DFT results

When Rb₃YU₂S₆ [C2/m] is calculated with r2SCAN+rVV10, the magnetic moment at the Y site is 0.04 μB and the magnetic moment at the U site is 2.57 μB.
When KEu₂MoO₆ [C2/m] is calculated with r2SCAN, the magnetic moment at the Mo site is 0.04 μB.
We ran r2SCAN on Na2CaEuF8 [I-4m2] and found that its magnetic moment at the Eu site is 5.54 μB.
We ran r2SCAN on Fe₇Ga [I4/mmm] and found that its magnetic moment at the Ga site is -0.12 μB.
We ran r2SCAN+U on FeAs₂O₇ [C2] and found that its magnetic moment at the Fe site is 3.64 μB.
When Ag₄MnSe₄ [I4̄2m] is calculated with r2SCAN, the magnetic moment at the Mn site is 3.48 μB and the magnetic moment at the Se site is -0.10 μB.
When La₅Sn₃Cl [P6₃/mcm] is calculated with r2SCAN, the magnetic moment at the Sn site is -0.07 μB.
We ran r2SCAN+rVV10 on C₃₂H₃₂CuN₂O₁₀ [P1̄] and found that its magnetic moment at the N site is 0.05 μB and its magnetic moment at the Cu site is 0.64 μB.
We ran r2SCAN+rVV10 on EuSe (europium(II) selenide) [Pm3̄m] and found that its magnetic moment at the Eu site is 6.91 μB and its magnetic moment at the Se site is -0.08 μB. Experiment gives EuSe (NaCl type, Fm-3m) an ordered moment of 6.96 μB (for Eu, extrapolated to 0 K).
We ran r2SCAN+U+rVV10 on Ag3WBr2Cl6 [C2/m] and found that its magnetic moment at the W site is 1.14 μB and its magnetic moment at the Br site is -0.10 μB.
We ran r2SCAN on Ag₅Cu₂F₁₂ [C2/m] and found that its magnetic moment at the Cu site is 1.01 μB.
When YZr2Co3 [P4/mmm] is calculated with r2SCAN, the magnetic moment at the Y site is -0.19 μB and the magnetic moment at the Zr site is -0.29 μB.